crystal	system	method	shortest lanthanum–carbon distance [Å]
gaseous La(vinyl)3⁺	doublet, rearranged, cation of: trivinyllanthanum	ωB97X-D3(BJ)	2.376